{"formula": "SrGa2(SeO3)4", "sg": "P-1", "xc": "DFT (r2SCAN)", "bulk elastic modulus [GPa]": 61}
{"formula": "NdB6", "sg": "Pm-3m", "lab value": "bulk modulus 205 GPa (200 K, from elastic constants)", "xc": "DFT (r2SCAN)", "bulk elastic modulus [GPa]": 182}
{"formula": "IrTa2O6", "sg": "P42/mnm", "xc": "DFT (r2SCAN)", "bulk elastic modulus [GPa]": 252}
{"formula": "Ni8CrGe7Te8O48", "sg": "C2", "xc": "r2SCAN+U", "bulk elastic modulus [GPa]": 156}
{"formula": "NiZnAs", "sg": "P-43m", "xc": "DFT (r2SCAN)", "bulk elastic modulus [GPa]": 120}
{"formula": "Pd4Te", "sg": "P-421c", "xc": "DFT (r2SCAN)", "bulk elastic modulus [GPa]": 140}
{"formula": "CaLaPt4", "sg": "F-43m", "xc": "DFT (r2SCAN)", "bulk elastic modulus [GPa]": 152}
{"formula": "Ta3Ir12Ge2", "sg": "C222", "xc": "DFT (r2SCAN)", "bulk elastic modulus [GPa]": 297}
{"formula": "MoO3", "sg": "P212121", "xc": "DFT (r2SCAN)", "bulk elastic modulus [GPa]": 73}
{"formula": "(As4S5)(S8)3", "sg": "P1", "xc": "r2SCAN+rVV10", "bulk elastic modulus [GPa]": 10}
{"formula": "SrIn2S4", "sg": "Fddd", "xc": "DFT (r2SCAN)", "bulk elastic modulus [GPa]": 38}
{"formula": "Be3WN4", "sg": "Pmn21", "xc": "r2SCAN+rVV10", "bulk elastic modulus [GPa]": 195}